Simulation summary

crystal & space group & case & method & result \\
\hline
AuPdZr$_{4}$ & P4/mmm & - & rMS-RPBEl & cell volume per atom 20.6 Å^3/atom \\
Ag$_{2}$BiIn$_{3}$ & Fmm2 & - & PBEsol & mean density of states in a window of roughly ±0.4 eV centred on E$_{F}$ 0.405 states/eV per atom \\
TiRh3 & Pm-3m & Sb substituting for Rh, 1 in 24 & PET-MAD-S 1.6 (machine-learned potential) & ΔE$_{sub}$ -0.39 eV \\
(1 0 0) GaPd$_{2}$SiSr surface & P4/nmm & film thickness 8.6 Å & HSE03 & calculated energy band gap 0.00 eV \\
In2Te & P-3m1 & - & HSE06 & mean density of states in a window of roughly ±0.2 eV centred on E$_{F}$ 0.260 states/eV per atom; average v$_{F}$ 8.253 10⁵ m/s \\
PdTe$_{8}$TiZr$_{2}$ & - & 2D sheet & r²SCAN & electron affinity (EA) 4.77 eV \\
PdTa$_{8}$ & - & (100) slab, ~10 Å thick & r²SCAN & work function 3.87 eV \\
CrRh$_{5}$ & Cmmm & - & r2SCAN+rVV10 & magnetic moment 0.14 μB per atom \\
(1 1 0) AgCuHf$_{2}$ surface & P4mm & film thickness 7.0 Å & GAM & work function 4.06 eV \\
BiFSrZn & P4/nmm & - & HSE06 & unit-cell parameter a 4.377 angstrom; cell length c 9.642 angstrom; mass per unit volume 6.851 g/cm3; ⟨d$_{NN}$⟩ 2.675 angstrom; average distance between Bi and its 4 nearest neighbours 2.811 angstrom \\
Br$_{3}$GeIn & P$\bar{1}$ & point defect V$_\text{Ge}^{0}$, cell size N$_{atoms}$ = 30 & HSE06 & calculated max. energy gap near E$_{F}$ 1.832 eV; calculated energy separation between the highest filled and lowest empty states 1.832 eV \\
PtRu & R$\bar{3}$m & point defect Ag$_\text{Ru}$, substituted fraction x = 1/16 & HSE06 & mean density of states in a window of roughly ±0.4 eV centred on E$_{F}$ 0.816 states/eV per atom \\